* Σ9 (221)/[1-10] symmetric tilt grain boundary in face-centred cubic Al, normal tensile loading at 0 K, zero lateral strain, bicrystal of 80 sites, 5.6 Å minimum width, 14 Å GB spacing, cutoff 450 eV: r2SCAN meta-GGA (remark: not checked against measurements; usually a few % past an instability) ideal tensile strength (maximum normal stress) 9.4 GPa
* the reaction CH3C(CH2)CH3* → CH3C(CH2)CH2* + H* on Al/Cu-terminated θ-CuAl2(101): RPBE//rev-vdW-DF2 (remark: not checked against measurements; the surface itself rearranges) reaction energy with each species adsorbed separately 0.27 eV
* interstitial oxygen in amorphous indium gallium zinc oxide (In:Ga:Zn = 10:1:1), site whose q = 0 relaxed structure is a peroxide, In–O distances 2.17 and 2.21 Å to one O and 2.16 and 2.24 Å to its partner, n-type limit with E$_F$ at the CBM, ½O$_2$ reservoir: HSE06 hybrid DFT (remark: a learned potential made the glass; not checked against measurements, and a related check on crystals missed; one site in one model; includes a lasting rearrangement of the glass) formation energy in charge state 0 0.51 eV
* surface reaction SiCl$_4$_ad → SiCl$_3$_ad + Cl_ad on Si-terminated TaSi$_2$(10-12) in the presence of 15.7 coadsorbed F per nm², cell cross-section 1.53 nm^2: harmonic transition-state theory on optB88-vdW//rev-vdW-DF2 (remark: the same calculation in rev-vdW-DF2 missed its lab check on clean surfaces' barriers; the layer has a lower arrangement that the search missed; the barrier may be far too high, as the path may not begin at the reactant's lowest pose; the surface itself rearranges; counts from the reactant's rearranged layer; the top may be too high, as its layer is in a higher form than the reactant's; the search may have missed a lower arrangement of the layer; may include a further rebuilding of the surface; may be too fast, as any rise to the separated fragments isn't counted) log10(s$_r$) at 300 °C, with s$_r$ the reactive sticking coefficient without blocking by the layer -17.8
* Al7BN8 [Cm], Na on Al's site, an ordered alloy, on the 4b site with 4 N neighbours at a mean 1.90 Å: r2SCAN meta-GGA (remark: this charge state isn't settled) shortest Na–N bond length, q = -2 2.13 angstrom, displacement of Na from the lattice site in charge state -2 0.09 angstrom
* the reaction HCl* → Cl* + H* on Si-terminated NbSi2(10-12) precovered with 5.2 Cl per nm², 1.53 nm² cell: optB88-vdW//rev-vdW-DF2 (remark: not checked against measurements) reaction energy with each species adsorbed separately -1.10 eV
* InSb (F-43m) with Zn on 1.56% of the In sites (2.3×10²⁰ cm⁻³), periodic array of neutral dopants, at the undoped r2SCAN+rVV10 lattice, no spin-orbit coupling: LAK on r²SCAN geometries (remark: not checked against measurements) hole–dopant coupling strength (RMS matrix element × cell volume, Δk = 0.42 Å⁻¹, 0.18 eV from the VBM) 40 eV Å³
* OH-covered a-InGaZnO$_4$ with 6.9 OH sites per nm², reaction O-SnCl3* + H2O → O-SnCl2(OH)* + HCl (co-reactant's ligand exchange; following O-H* + SnCl4 → O-SnCl3* + HCl; the grafted Sn is bonded to one O and one OH of the surface), slab area 1.16 nm² per cell: rev-vdW-DF2//r²SCAN+rVV10 (remark: not checked against measurements; includes a rearrangement of the surface; one patch of a glass that a learned potential made; other bonds change too) reactant adsorption energy (negative if bound) -0.92 eV